Computed values

* Ag4CuAl3 (P2/m), (110) surface, 9.8 Å film: r2SCAN+D4+SOC electron work function 4.56 eV
* In3Al3P5Sb (P3m1), Pb substituting for Al (site 2 of 3), 1 in 12: r2SCAN-L density of states N(E) averaged over approximately EF ± 0.4 eV 0.081 states/eV per atom
* KScS2 (R-3m), P substituting for S, 1 in 14: r²SCAN net spin magnetization integrated over the cell 1 Bohr magnetons, maximum spin magnetic moment on a single atom 0.492 Bohr magnetons
* ScIr2Ga4 (R-3m), neutral Ga vacancy (11-fold site), 49-atom cell, from the pure elements: PBEsol energy of formation 1.77 eV